Simulation summary

- Al14O20(O2) [C2/m], no spin: r²SCAN ΔE_f -3.1 eV per atom